compound & symmetry & measured & functional & result \\
\hline
tetragonal NaInTe$_{2}$ & I4/mcm, No. 140 & - & r2SCAN meta-GGA & density 5.14 g/cm³; energy above competing phases 9 meV/atom; cohesive energy 2.75 eV/atom \\
tetragonal Li$_{4}$Ta$_{2}$O$_{7}$ & P4mm, No. 99 & - & r2SCAN meta-GGA & density 5.56 g/cm³; energy above competing phases 186 meV/atom; cohesive energy 5.85 eV/atom \\
trigonal Hf$_{2}$SnS$_{6}$ & P$\bar{3}$m1, No. 164 & - & DFT (PBE) & density 4.60 g/cm³; energy above competing phases 1 meV/atom; cohesive energy 4.99 eV/atom \\
monoclinic La$_{2}$NiH$_{6}$ & P2$_{1}$/m, No. 11 & - & r2SCAN meta-GGA & density 5.03 g/cm³; energy above competing phases 34 meV/atom; cohesive energy 3.53 eV/atom \\
scheelite-type CaZnF$_{4}$ & - & - & r2SCAN meta-GGA & density 3.97 g/cm³; energy above competing phases 13 meV/atom; cohesive energy 4.58 eV/atom \\
triclinic LuFe$_{4}$Hf$_{3}$O$_{12}$ & P1, No. 1 & - & r²SCAN+U & density 8.22 g/cm³; energy above competing phases 71 meV/atom \\
tetragonal Zr$_{3}$TiCu$_{2}$ & P4mm, No. 99 & - & r2SCAN meta-GGA & density 6.81 g/cm³; energy above competing phases 15 meV/atom; cohesive energy 5.03 eV/atom; states at Fermi level 0.54 per eV per atom \\
tetragonal Sr$_{2}$MnCuSi$_{2}$ & P4/nmm, No. 129 & - & r2SCAN meta-GGA & density 4.29 g/cm³; cohesive energy 3.75 eV/atom; states at Fermi level 0.288 per eV per atom \\
monoclinic La$_{2}$CuPtO$_{6}$ & P2$_{1}$/m, No. 11 & - & r2SCAN meta-GGA & density 8.36 g/cm³; energy above competing phases -11 meV/atom; cohesive energy 5.72 eV/atom \\
tetragonal InBi & P4/nmm, No. 129 & - & r2SCAN meta-GGA & density 8.50 g/cm³; cohesive energy 2.37 eV/atom; states at Fermi level 0.253 per eV per atom \\
orthorhombic CsNaFe$_{2}$O$_{4}$ & Pma2, No. 28 & - & r2SCAN meta-GGA & density 4.05 g/cm³; energy above competing phases 31 meV/atom; cohesive energy 4.56 eV/atom \\
monoclinic Na$_{2}$CdO$_{2}$ & Cc, No. 9 & - & r2SCAN meta-GGA & density 4.46 g/cm³; cohesive energy 3.10 eV/atom \\
orthorhombic Y$_{4}$Ni$_{4}$Si$_{7}$ & Cmcm, No. 63 & - & r2SCAN meta-GGA & density 5.29 g/cm³; energy above competing phases 58 meV/atom; cohesive energy 5.34 eV/atom; states at Fermi level 0.37 per eV per atom \\
cubic Tl$_{2}$TeCl$_{6}$ & Fm$\bar{3}$m, No. 225 & - & r²SCAN+rVV10 & density 4.97 g/cm³; energy above competing phases -45 meV/atom; cohesive energy 2.71 eV/atom \\
Zr2NCl2 & R-3m & - & r²SCAN+rVV10 & density 4.97 g/cm³; energy above competing phases -3 meV/atom; cohesive energy 5.91 eV/atom; states at Fermi level 0.22 per eV per atom \\
rhombohedral SiPH$_{6}$Br & R3, No. 146 & - & r²SCAN+D4 & density 1.59 g/cm³; energy above competing phases 24 meV/atom \\
monoclinic RbOsCl$_{6}$ & C2/c, No. 15 & - & r²SCAN+rVV10 & density 3.94 g/cm³; energy above competing phases -53 meV/atom; cohesive energy 3.33 eV/atom \\
orthorhombic LiFeVO$_{4}$ & Imma, No. 74 & - & r2SCAN meta-GGA & density 4.21 g/cm³; energy above competing phases 37 meV/atom; cohesive energy 5.42 eV/atom; states at Fermi level 0.35 per eV per atom \\
Li$_{2}$RbBr$_{3}$ & Cmc2$_{1}$, #36 & - & r2SCAN meta-GGA & density 3.00 g/cm³; energy above competing phases 19 meV/atom; cohesive energy 3.13 eV/atom \\
tetragonal Si$_{2}$O$_{3}$Br$_{2}$ & P$\bar{4}$, No. 81 & - & r2SCAN meta-GGA & density 2.17 g/cm³; energy above competing phases 42 meV/atom; cohesive energy 5.16 eV/atom \\
monoclinic MgSO$_{4}$ & Pc, No. 7 & MgSO4 (orthorhombic): density 2.93 g/cm³; MgSO4 (phase not stated): cohesive energy 4.668 eV per atom (from formation enthalpy) & DFT (PBE) & density 1.88 g/cm³; energy above competing phases 10 meV/atom; cohesive energy 4.75 eV/atom \\
rhombohedral LiMgTiOsO$_{6}$ & R3, No. 146 & - & r2SCAN meta-GGA & density 6.00 g/cm³; cohesive energy 5.64 eV/atom \\
high-temperature clinopyroxene LiCrSi$_{2}$O$_{6}$ & - & - & r²SCAN+rVV10 & density 3.47 g/cm³; energy above competing phases -11 meV/atom; cohesive energy 6.05 eV/atom \\
orthorhombic ZrP$_{2}$ & Pnma, No. 62 & density 5.098 g/cm³ (X-ray) & r2SCAN meta-GGA & density 5.03 g/cm³; cohesive energy 5.24 eV/atom; states at Fermi level 0.13 per eV per atom \\
Cu3CoO6 & R-3 & - & r²SCAN+U & density 5.95 g/cm³; energy above competing phases 123 meV/atom \\
cubic RbCdScF$_{6}$ & F$\bar{4}$3m, No. 216 & - & r2SCAN meta-GGA & density 3.88 g/cm³; cohesive energy 4.64 eV/atom \\
cubic Rb$_{2}$CaBeF$_{6}$ & Fm$\bar{3}$m, No. 225 & - & r²SCAN+rVV10 & density 4.16 g/cm³; energy above competing phases 155 meV/atom; cohesive energy 4.79 eV/atom \\
CuHgInI6 & Cc & - & r²SCAN+rVV10 & density 4.84 g/cm³; cohesive energy 2.19 eV/atom \\
Y3BiSe6 & P21/m & - & r²SCAN+rVV10 & density 6.26 g/cm³; energy above competing phases 21 meV/atom; cohesive energy 4.91 eV/atom \\
monoclinic LiMgFeV$_{2}$O$_{8}$ & Cm, No. 8 & - & r²SCAN+U & density 3.57 g/cm³; energy above competing phases 10 meV/atom \\
ZrIrSn & P-62c & - & DFT (PBE) & density 11.44 g/cm³; energy above competing phases -128 meV/atom; cohesive energy 6.31 eV/atom; states at Fermi level 0.45 per eV per atom \\
tetragonal Na$_{2}$CuFeO$_{4}$ & P4$_{2}$/m, No. 84 & - & r²SCAN+U & density 3.62 g/cm³; energy above competing phases 141 meV/atom \\